compound, space group, system, functional, remark, result
Pt3Al, P4/mbm, "In substituting for Al, 1 in 8", PBEsol, "doubtful: the cells may differ in a second way, such as a distortion that only some of them made, so their differences needn't come from the stated change", average of the 10 shortest interatomic distances from the doping site 2.786 Å
CuAl2-type In2Ag, -, "point defect Cd_Ag, 1 in 8", r2SCAN, -, average of the 10 shortest interatomic distances from the doping site 3.004 Å; atomic volume change ΔΩ/Ω0 1.454 %